Computed values

Within r²SCAN+rVV10, the reaction [C4H10O3P]* + Ru(tmm)(CO)3 → [C4H10O3P]Ru(tmm)(CO)2* + CO (Ru(tmm)(CO)3 = tricarbonyl(trimethylenemethane)ruthenium) at a full inhibitor layer of butylphosphonic acid (bound by BuPO3H2 → PC4H10O3* + ½ H2; 5.4 per nm²), less one molecule per cell, on bare Cu(111) surface (supercell area of 1.48 nm²) (remark: not checked against measurements; the reference layer relaxed to a lower form) is found to have an energy of the separated products relative to the separated reactants of 3.02 eV.
Within ωB97X-D3(BJ), gaseous SeH(SiMe3) (name: hydrido(trimethylsilyl)selenium) is found to have a ZPE correction of 3.267 eV.